{"compound": "MnSeTe", "space_group": "P3m1", "system": "sheet, 3-layer-thick film", "method": "HSE06", "remark": "doubtful", "work function [eV]": 4.98}
{"compound": "IrLaGe", "space_group": "P2_13", "system": "(001) slab, d_slab = 6.5 Å", "method": "vdW-DF2", "work function [eV]": 3.34}
{"compound": "Pt2RhTi3", "system": "(110) film, thickness ≈ 8 Å, indexed as {110} in the underlying tetragonal cell", "method": "HISS", "work function [eV]": 4.31}
{"compound": "Zn3AuCa", "space_group": "Cmcm", "system": "(110) slab, d_slab = 20.5 Å", "method": "r2SCAN", "work function [eV]": 3.75}
{"compound": "RuLaMg", "space_group": "P-62m", "system": "(10-10) slab, d_slab = 6.3 Å", "method": "HSE06", "work function [eV]": 2.68}
{"compound": "TiCoP", "space_group": "Pnma", "system": "(010) surface, 3.5 Å film", "method": "PBEsol", "work function [eV]": 4.40}
{"compound": "CaInN", "system": "(100) film, about 11 Å thick (on the ordered crystal's own axes), with Hg for the outermost In", "method": "r2SCAN", "work function [eV]": 3.56}
{"compound": "Co2Fe2Ge", "system": "(0001) film, roughly 12 angstroms thick, using the ordered phase's crystallographic axes, outermost iron atoms replaced by nickel", "method": "PBEsol+SOC", "work function [eV]": 4.48}
{"compound": "Mo3Ge2Si4", "space_group": "I4/mmm", "system": "(101) slab, d_slab = 9.6 Å", "method": "BEEF-vdW", "work function [eV]": 4.86}
{"compound": "Ba2SrGe6", "space_group": "Immm", "system": "(100) surface, 9.3 Å film", "method": "PBEsol", "work function [eV]": 3.23}
{"compound": "UPtSn", "space_group": "P-62m", "system": "(10-10) surface, 12.6 Å film", "method": "PBEsol", "work function [eV]": 3.40}
{"compound": "La2SbSe", "space_group": "R-3m", "system": "(11-20) slab, d_slab = 4.4 Å", "method": "HSE06", "work function [eV]": 2.78}
{"compound": "ScLa4", "space_group": "I4/mmm", "system": "(110) slab, d_slab = 10.2 Å", "method": "r2SCAN+SOC", "work function [eV]": 2.75}
{"compound": "AgIn5", "system": "(010) film, about 13 Å thick", "method": "WC", "work function [eV]": 4.24}
{"compound": "Al2Pd8Hf", "space_group": "Immm", "system": "(001) slab, d_slab = 18.2 Å", "method": "SOGGA", "work function [eV]": 4.75}
{"compound": "HfZrNb2Sn2", "space_group": "I4mm", "system": "(100) surface, 8.0 Å film", "method": "r2SCAN+SOC", "work function [eV]": 4.25}
{"compound": "Sc3SiN", "space_group": "P4/mbm", "system": "(100) slab, d_slab = 12.1 Å", "method": "r2SCAN", "work function [eV]": 2.47}
{"compound": "CaAg2In", "system": "(10-10) film, about 8 Å thick (on the ordered crystal's own axes)", "method": "PBEsol", "work function [eV]": 3.46}
{"compound": "TaAu5", "space_group": "C2/m", "system": "(110) surface, 8.3 Å film", "method": "HSE06", "work function [eV]": 4.95}
{"compound": "Co2Ru5", "space_group": "R-3m", "system": "(11-20) slab, d_slab = 6.6 Å", "method": "r2SCAN", "work function [eV]": 4.45}
{"compound": "Ga6NiCo5", "system": "(010) film, approximately 12 Å thick, {110} in cubic notation", "method": "r2SCAN", "remark": "doubtful", "work function [eV]": 4.72}
{"compound": "Co3Fe2", "space_group": "R-3m", "system": "(10-11) slab, d_slab = 8.5 Å", "method": "r2SCAN", "remark": "not the ground state", "work function [eV]": 4.47}
{"compound": "AlRu4Nb3", "space_group": "P4/mmm", "system": "(110) slab, d_slab = 4.3 Å", "method": "r2SCAN", "work function [eV]": 4.51}
{"compound": "AlPdMg2", "space_group": "P6_3/mmc", "system": "(0001) slab, d_slab = 17.2 Å", "method": "r2SCAN", "work function [eV]": 3.07}